Formula & Symmetry & Case & Functional & Remark & Result \\
\hline
Li2EuGeSe4 & I-42m, no. 121 & - & HSE & - & calculated bandgap energy 1.8 eV \\
TlYSe2 & R-3m, no. 166 & - & DD-r²SCANH with spin-orbit coupling & - & calculated bandgap energy 2.0 eV \\
Tm2Hg & Pnma & (101) surface & r²SCAN+rVV10 & - & work function 3.5 eV \\
Sr2Cu5Al5 & Amm2, no. 38 & (111) slab & r²SCAN & - & E_surf 1.2 J/m² \\
AgV2O6 & P-1 & - & Boltzmann equation in r²SCAN+U & without scattering by spins & κL,max/κL,min at 300 K from the r²SCAN+U phonon BTE 2.08; lattice thermal conductivity along the least conductive direction at 300 K (r2SCAN+U) 3.57 W/m·K; average lattice thermal conductivity at 300 K from the Boltzmann transport equation with r2SCAN+U 5.66 W/m·K \\
Zr3In & P4/mmm, no. 123 & - & r²SCAN+rVV10 & - & net magnetic moment μ 0.0 μB/atom \\
ordered Ga0.25Al0.75N & Pm, no. 6 & - & ensemble Monte Carlo (on r²SCAN's valleys corrected by HSE06) & - & electron ⟨v⟩ over the first 50 nm travelled at F = 300 kV/cm 2.48 10⁷ cm/s; drift velocity of electrons in an electric field of 300 kV/cm 2.59 10⁷ cm/s \\
La3GaO6 & Cmc21, no. 36 & - & r²SCAN, at 300 K with vibrations & - & mean atomic volume at T = 300 K (r²SCAN, lattice vibrations included) 15.98 A^3/atom \\